DFT results

low-density a-InGaZnO$_{4}$ (5.24 g/cm³) with interstitial H, structure 2, 168 atoms per cell by DD-PBE0 + transition-state theory with r2SCAN prefactors (remark: a learned potential made the glass; the activation energy is too high, to judge by measurements) → log₁₀ D$_{eff}$ (cm² s⁻¹) at 100 °C, accounting for trapping in charge state -1, with the Fermi level at the conduction-band minimum -18.0, log₁₀ D$_{eff}$ (cm² s⁻¹) at 200 °C, accounting for trapping in charge state -1, with the Fermi level at the conduction-band minimum -14.4, log₁₀ D$_{eff}$ (cm² s⁻¹) at 300 °C, accounting for trapping in charge state -1, with the Fermi level at the conduction-band minimum -12.1, log₁₀ D$_{eff}$ (cm² s⁻¹) at 400 °C, accounting for trapping in charge state -1, with the Fermi level at the conduction-band minimum -10.5